First-principles data

- K2NaOI (P4/mmm): r²SCAN+rVV10 atomic volume 26.3 A^3/atom
- BaTi<sub>12</sub>Se<sub>16</sub> (P-1, No. 2): r2SCAN meta-GGA atomic volume 21.2 A^3/atom
- Ta<sub>5</sub>Nb<sub>4</sub>Pd (P4/mmm, No. 123): r2SCAN meta-GGA principal EFG component V<sub>zz</sub> at the Pd site -8.16 ×10²¹ V/m², Pd quadrupolar asymmetry parameter η<sub>Q</sub> 0.00, abs(C<sub>Q</sub>) for Pd 130 MHz, highest Pd NQR frequency 39.0 MHz
- Y<sub>8</sub>P<sub>3</sub>OSe<sub>4</sub> (R-3m, No. 166): r2SCAN meta-GGA formation energy -2.10 eV per atom
- Na8As2Te (Immm): r²SCAN+rVV10 n(Te 5p) per atom summed over filled states 5.3, centre of gravity of the occupied Te 5p states with respect to the top of the valence band -2.60 eV
- Ca<sub>2</sub>PdAu (P4/mmm, No. 123): r2SCAN meta-GGA stiffness matrix element C<sub>11</sub> 91.5 GPa, stiffness matrix element C<sub>12</sub> 42.0 GPa, stiffness matrix element C<sub>13</sub> 41.5 GPa, stiffness matrix element C<sub>33</sub> 87.3 GPa, stiffness matrix element C<sub>44</sub> 26.0 GPa, stiffness matrix element C<sub>66</sub> 24.1 GPa
- C<sub>14</sub>H<sub>18</sub>F<sub>6</sub>N<sub>2</sub>O<sub>2</sub> (P-1, No. 2): r²SCAN+rVV10 stiffness matrix element C<sub>11</sub> 20.7 GPa, stiffness matrix element C<sub>12</sub> 7.8 GPa, stiffness matrix element C<sub>13</sub> 9.8 GPa, stiffness matrix element C<sub>22</sub> 31.5 GPa, stiffness matrix element C<sub>23</sub> 17.2 GPa, stiffness matrix element C<sub>33</sub> 22.9 GPa
- Li2BiPaO6 (R-3): r2SCAN meta-GGA calculated minimum vertical band gap in the presence of SOC 2.60 eV
- Ba(ClO<sub>4</sub>)<sub>2</sub>·3H<sub>2</sub>O (P6<sub>3</sub>/m, No. 176): r2SCAN meta-GGA modulus of rigidity (G) 10.3 GPa, elastic modulus (E) 27.6 GPa, Poisson's coefficient ν 0.33, calculated density 2.94 g/cc, bulk modulus (K) 27.5 GPa, Ranganathan–Ostoja-Starzewski anisotropy index 1.7 [lab value: density = 2.87 g/cm³]
- KCoIrSe<sub>3</sub> (P2<sub>1</sub>/m, No. 11): r2SCAN meta-GGA effective mass of holes in the [101] direction 2.5 m0, m*<sub>h</sub>,b 8.3 m0, hole effective mass at 9° from [10−1] 35 m0
- Pd<sub>7</sub>O<sub>8</sub> (Pm-3, No. 200): r2SCAN meta-GGA magnetization 0.21 T, spin polarization at E<sub>F</sub> -1 %
- Na3TbMo2O6 (C2/m): r²SCAN+U shifted to the HSE06 gap (remark: 4f levels left out) direct absorption edge (α = 1 μm⁻¹) 3.90 eV, calculated onset energy in excess of the band gap E<sub>g</sub> 0.36 eV, direct absorption edge (α = 10 μm⁻¹) 3.96 eV, α<sub>dir</sub>(589 nm) 0.00 per μm, ideal PCE at 0.5 μm absorber thickness (direct transitions only) 0.1 %